Calculated properties

Formula & Space group & Theory & −ΔE for reaction with S(s) [eV per atom] \\
\hline
InPd₅P & P4/mmm & r2SCAN meta-GGA & 0.46 \\